First-principles data

When barium indium oxide (Ba₃InO) (Pm-3m) is calculated with PET-OMAD-S (machine-learned potential), the lowest zone-centre optic mode frequency (negative when imaginary) is 35.70 cm^-1.